Calculated properties

transition-state theory on ωB97M-V//r2SCAN+rVV10 run on amorphous HfO2 with 6.7 OH per nm², diethylzinc adsorbed on a full inhibitor layer of aniline (bound by aniline + OH* → C6H6N* + H2O; 4.2 per nm²), 1.19 nm² cell (remark: not checked against measurements; one patch of a glass that a learned potential made; with estimated vibrations) finished: Arrhenius activation energy of molecular desorption (250 °C) = 0.56 eV, log10 of the rate constant of molecular desorption in s⁻¹ (150 °C) = 10.3, log10 of the rate constant of molecular desorption in s⁻¹ (250 °C) = 11.6, log10 of the rate constant of molecular desorption in s⁻¹ (350 °C) = 12.4
transition-state theory on optB88-vdW//r2SCAN+rVV10 run on amorphous SiO2 with 4.1 OH per nm², dicarbonyl(methylcyclopentadienyl)(nitrosyl)molybdenum adsorbed on a full inhibitor layer of bis(dimethylamino)dimethylsilane (bound by SiMe2(NMe2)2 + H* → SiC4H12N* + C2H7N; 2.1 per nm²), less one molecule per cell,, 1.45 nm² cell (remark: not checked against measurements; one patch of a glass that a learned potential made; the reference layer relaxed to a lower form; the slab has a lower form; with estimated vibrations) finished: Arrhenius activation energy of molecular desorption (250 °C) = 0.90 eV, log10 of the rate constant of molecular desorption in s⁻¹ (150 °C) = 7.1, log10 of the rate constant of molecular desorption in s⁻¹ (250 °C) = 9.2, log10 of the rate constant of molecular desorption in s⁻¹ (350 °C) = 10.6
transition-state theory on r2SCAN+rVV10 run on bare W(110), WF6 adsorbed on a full inhibitor layer of butanethiol (bound by BuSH → C4H9S* + ½ H2; 6.1 per nm²), 1.48 nm² cell (remark: not checked against measurements; the adsorbed precursor is ionized, so this holds only at about one per cell; with estimated vibrations) finished: Arrhenius activation energy of molecular desorption (400 °C) = 0.77 eV, log10 of the prefactor of molecular desorption in s⁻¹ (400 °C) = 15.5, log10 of the rate constant of molecular desorption in s⁻¹ (250 °C) = 8.1, log10 of the rate constant of molecular desorption in s⁻¹ (400 °C) = 9.7, log10 of the rate constant of molecular desorption in s⁻¹ (550 °C) = 10.8
transition-state theory on r2SCAN+rVV10 run on (0001)-oriented Ru with a (2×2) superstructure of hcp-bound O (one O per four surface Ru atoms), MoO2Cl2 adsorbed on a full inhibitor layer of aniline (bound by aniline → C6H6N* + ½ H2; 4.0 per nm²), 1.76 nm² supercell (remark: not checked against measurements; with estimated vibrations) finished: Arrhenius activation energy of molecular desorption (400 °C) = 0.58 eV, log10 of the prefactor of molecular desorption in s⁻¹ (400 °C) = 16.4, log10 of the rate constant of molecular desorption in s⁻¹ (250 °C) = 10.8, log10 of the rate constant of molecular desorption in s⁻¹ (400 °C) = 12.1, log10 of the rate constant of molecular desorption in s⁻¹ (550 °C) = 12.9